the reaction (CH3)3CNH2* → CH3C(CH2)(CH3)NH2* + H* on Rh(111) precovered with 2.5 Me-amd per nm², 1.57 nm² cell, Me-amd: N,N'-dimethylacetamidinate
functional: optB88-vdW//rev-vdW-DF2
remark: the same calculation in rev-vdW-DF2 missed its lab check on clean surfaces' barriers
transition-state energy relative to the adsorbed reactant: 0.84 eV

the reaction Ru(dmbd)(CO)3* → Ru(CO)3* + dmbd* on Ru(10-15) precovered with 1.2 dmbd per nm², 1.69 nm² cell, dmbd: 2,3-dimethylbutadiene
functional: RPBE//rev-vdW-DF2
remark: an adsorbed state may be short-lived
transition-state energy relative to the adsorbed reactant: 0.51 eV

the reaction BOC(CF3)(CHC(CF3)(O))* → hfac* + B* on Ir(100), hfac: hexafluoroacetylacetonate
functional: rev-vdW-DF2
remark: this method missed its lab check
transition-state energy relative to the adsorbed reactant: 1.07 eV